Task: estimate the HSE06 result for an O vacancy (charge +1; the missing O was bonded to 2 In, 1 Ga and 1 Zn; nearest metals Zn at 1.8 Å, In at 2.0 Å, Ga at 2.1 Å, In at 3.1 Å and Ga at 3.6 Å) in amorphous InGaZnO4 generated with a cooling rate of 3 K/ps (remark: not checked against measurements; a learned potential made the glass; it may ionize in a larger cell).
Answer: ΔE vs. the mean of the q+1 and q−1 charge states (state q never stable if ΔE > 0) 1.39 eV